Calculated properties

Q: What does HSE12 give for TaMnPd6 [P4/mmm] (at 10 GPa)?
A: The transverse speed of sound in a polycrystal is 2.896 km/s and the elastic Debye temperature is 395.9 K.

Task: estimate the PBEsol result for ScHOSe [P2_1/m].
Answer: transverse speed of sound in a polycrystal 2.631 km/s and elastic Debye temperature 364.9 K

Q: What does PBEsol give for Sc2Ag2Cu2InSn [P-4m2] (remark: doubtful)?
A: The transverse speed of sound in a polycrystal is 2.093 km/s and the elastic Debye temperature is 270.8 K.

Q: What does r²SCAN give for VFeGaC [P-3m1]?
A: The transverse speed of sound in a polycrystal is 3.810 km/s and the elastic Debye temperature is 564.7 K.

Task: estimate the PET-OMat-S (machine-learned potential) result for PbSn2HgSe4 [Imma] (Imma order with 62% unlike pairs).
Answer: transverse speed of sound in a polycrystal 1.438 km/s and elastic Debye temperature 159.4 K

Task: estimate the r²SCAN result for Ir2CoAl3 [P4/mmm].
Answer: transverse speed of sound in a polycrystal 3.461 km/s and elastic Debye temperature 489.5 K

Task: estimate the PBEsol result for Na2LaInSe4 [P2/m].
Answer: transverse speed of sound in a polycrystal 2.065 km/s and elastic Debye temperature 231.3 K

Task: estimate the PET-OMat-S (machine-learned potential) result for Ag2HgGeSeTe3 [Ama2].
Answer: transverse speed of sound in a polycrystal 1.440 km/s and elastic Debye temperature 152.0 K

Q: What does r²SCAN give for CsGaSe2 [C2/c]?
A: The transverse speed of sound in a polycrystal is 1.278 km/s and the elastic Debye temperature is 129.7 K.

Q: What does PET-OMat-S (machine-learned potential) give for AuNiF6 [P3]?
A: The transverse speed of sound in a polycrystal is 1.760 km/s and the elastic Debye temperature is 240.8 K.

Q: What does MACE-MPA-0 (machine-learned potential) give for IrCo5Ni [Cmmm]?
A: The transverse speed of sound in a polycrystal is 3.152 km/s and the elastic Debye temperature is 463.1 K.

Q: What does r²SCAN give for In6GaP7 [R3]?
A: The transverse speed of sound in a polycrystal is 2.815 km/s and the elastic Debye temperature is 319.7 K.